DFT results

When CdHgSSe [P3m1, trigonal] is calculated with PET-OMat-S (machine-learned potential), the elastic constant C44 is 13.63 GPa, the polycrystalline Poisson's ratio ν (Hill average) is 0.350, the polycrystalline longitudinal sound velocity is 3.292 km/s, the isotropic aggregate V_S is 1.582 km/s and the elastic Debye temperature θ_D is 173.5 K. When HfMoO4 [I41/amd, tetragonal] is calculated with DFT (PBEsol), the elastic constant C44 is 96.88 GPa, the largest atomic spin magnetic moment is 1.381 μ_B, the polycrystalline Poisson's ratio ν (Hill average) is 0.294, the polycrystalline longitudinal sound velocity is 7.046 km/s, the isotropic aggregate V_S is 3.803 km/s and the elastic Debye temperature θ_D is 581.8 K. When Co2Ni [I4/mmm, tetragonal] is calculated with MEAM (force field), the elastic constant C44 is 101.8 GPa, the polycrystalline Poisson's ratio ν (Hill average) is 0.308, the polycrystalline longitudinal sound velocity is 5.980 km/s, the isotropic aggregate V_S is 3.148 km/s and the elastic Debye temperature θ_D is 471.0 K. We ran PET-OMat-S (machine-learned potential) on TiRh2Fe [C2/m] and found that its elastic constant C44 is 104.9 GPa, its polycrystalline Poisson's ratio ν (Hill average) is 0.283, its polycrystalline longitudinal sound velocity is 5.454 km/s, its isotropic aggregate V_S is 3.002 km/s and its elastic Debye temperature θ_D is 414.9 K. When Sr5Sb4O15 [P-3m1, trigonal] is calculated with MACE-MPA-0 (machine-learned potential), the elastic constant C44 is 7.22 GPa, the maximum phonon frequency at Γ (simulation cell) is 744.5 cm⁻¹ and the polycrystalline Poisson's ratio ν (Hill average) is 0.378. When MgTaRh2 [I4/mmm, tetragonal] is calculated with PET-OMAD-S (machine-learned potential), the elastic constant C44 is 98.69 GPa, the polycrystalline Poisson's ratio ν (Hill average) is 0.325, the polycrystalline longitudinal sound velocity is 5.130 km/s, the isotropic aggregate V_S is 2.611 km/s and the elastic Debye temperature θ_D is 353.3 K. We ran GFN1-xTB (tight binding) on Ga7AlP4As4 [P3m1, trigonal] and found that its elastic constant C44 is 27.45 GPa, its polycrystalline Poisson's ratio ν (Hill average) is 0.274 and its estimated Vickers hardness (empirical correlation) is 5.104 GPa. We ran MACE-MPA-0 (machine-learned potential) on Nb4W3 [R-3m, rhombohedral] and found that its elastic constant C44 is 103.8 GPa, its polycrystalline Poisson's ratio ν (Hill average) is 0.376, its polycrystalline longitudinal sound velocity is 5.250 km/s, its isotropic aggregate V_S is 2.338 km/s and its elastic Debye temperature θ_D is 304.2 K. We ran SevenNet-0 (machine-learned potential) on HgZn2S3 [R3m, rhombohedral] and found that its elastic constant C44 is 19.02 GPa, its polycrystalline Poisson's ratio ν (Hill average) is 0.337, its polycrystalline longitudinal sound velocity is 4.079 km/s, its isotropic aggregate V_S is 2.024 km/s and its elastic Debye temperature θ_D is 240.1 K. We ran SevenNet-0 (machine-learned potential) on RuCoCu [P-3m1, trigonal] and found that its elastic constant C44 is 20.01 GPa, its polycrystalline Poisson's ratio ν (Hill average) is 0.406, its polycrystalline longitudinal sound velocity is 4.996 km/s, its isotropic aggregate V_S is 1.989 km/s and its elastic Debye temperature θ_D is 289.6 K. When Ga5Al3TeSe7 [P3m1, trigonal] is calculated with MACE-MPA-0+D3(BJ) (machine-learned potential), the elastic constant C44 is 12.59 GPa and the polycrystalline Poisson's ratio ν (Hill average) is 0.272. When LaRhNP [P4/nmm, tetragonal] is calculated with PET-MAD-S 1.6 (machine-learned potential), the elastic constant C44 is 76.38 GPa, the polycrystalline Poisson's ratio ν (Hill average) is 0.279, the polycrystalline longitudinal sound velocity is 5.728 km/s, the isotropic aggregate V_S is 3.171 km/s and the elastic Debye temperature θ_D is 419.5 K. We ran PET-OMat-S (machine-learned potential) on AuCu3Sn2Bi2 [P3m1, trigonal] and found that its elastic constant C44 is 26.19 GPa, its polycrystalline Poisson's ratio ν (Hill average) is 0.369, its polycrystalline longitudinal sound velocity is 3.067 km/s, its isotropic aggregate V_S is 1.397 km/s and its elastic Debye temperature θ_D is 167.9 K. We ran PET-OMat-S (machine-learned potential) on YAgSe2 [P-421m, tetragonal] and found that its elastic constant C44 is 26.05 GPa and its polycrystalline Poisson's ratio ν (Hill average) is 0.286. When Hf4Pd [I4/mmm, tetragonal] is calculated with MACE-MPA-0 (machine-learned potential), the elastic constant C44 is 61.09 GPa, the polycrystalline Poisson's ratio ν (Hill average) is 0.343, the polycrystalline longitudinal sound velocity is 3.688 km/s, the isotropic aggregate V_S is 1.805 km/s and the elastic Debye temperature θ_D is 220.1 K. We ran PET-OMat-S (machine-learned potential) on La3IrIn3Sn2 [P-62m, hexagonal] and found that its elastic constant C44 is 45.45 GPa and its polycrystalline Poisson's ratio ν (Hill average) is 0.265. When Fe3Ni5 [R3m, rhombohedral] is calculated with EAM (force field), the elastic constant C44 is 87.30 GPa, the polycrystalline Poisson's ratio ν (Hill average) is 0.329, the polycrystalline longitudinal sound velocity is 5.817 km/s, the isotropic aggregate V_S is 2.940 km/s and the elastic Debye temperature θ_D is 443.7 K. We ran PET-MAD-S 1.6 (machine-learned potential) on BaPtZn [P63/mmc, hexagonal] and found that its elastic constant C44 is 20.39 GPa and its polycrystalline Poisson's ratio ν (Hill average) is 0.332. When RuCuAl4 [P4/nbm] is calculated with PET-OMAD-S (machine-learned potential), the elastic constant C44 is 28.04 GPa and the polycrystalline Poisson's ratio ν (Hill average) is 0.370. We ran PET-OMat-S (machine-learned potential) on Ta4Nb4Ru [I4/mmm, tetragonal] and found that its elastic constant C44 is 35.24 GPa, its maximum phonon frequency at Γ (simulation cell) is 210.5 cm⁻¹, its enthalpy of mixing ΔH_mix from the I4/mmm end members Ta8Ru and Nb8Ru is 23.74 meV atom⁻¹, its polycrystalline Poisson's ratio ν (Hill average) is 0.396, its polycrystalline longitudinal sound velocity is 4.502 km/s and its isotropic aggregate V_S is 1.867 km/s. When Ca2Pd3Ga [R-3m] is calculated with PET-MAD-S 1.6 (machine-learned potential), the elastic constant C44 is 24.20 GPa and the polycrystalline Poisson's ratio ν (Hill average) is 0.312. When Cd2BiSbO6 [R3, rhombohedral] is calculated with HSE06 hybrid DFT, the elastic constant C44 is 32.74 GPa, the enthalpy of mixing ΔH_mix from the R3 end members CdBiO3 and CdSbO3 is -147.4 meV atom⁻¹, the polycrystalline Poisson's ratio ν (Hill average) is 0.346, the polycrystalline longitudinal sound velocity is 4.711 km/s, the isotropic aggregate V_S is 2.286 km/s and the elastic Debye temperature θ_D is 319.6 K. We ran PET-OMat-S (machine-learned potential) on Nb4V2Mo3 [P-3m1, trigonal] and found that its elastic constant C44 is 50.62 GPa, its polycrystalline Poisson's ratio ν (Hill average) is 0.420, its polycrystalline longitudinal sound velocity is 5.239 km/s, its isotropic aggregate V_S is 1.943 km/s and its elastic Debye temperature θ_D is 258.7 K. We ran MACE-MPA-0 (machine-learned potential) on TaNb2CrN2 [P4/nmm, tetragonal] and found that its elastic constant C44 is 88.09 GPa, its polycrystalline Poisson's ratio ν (Hill average) is 0.341, its polycrystalline longitudinal sound velocity is 6.527 km/s, its isotropic aggregate V_S is 3.208 km/s and its elastic Debye temperature θ_D is 464.4 K.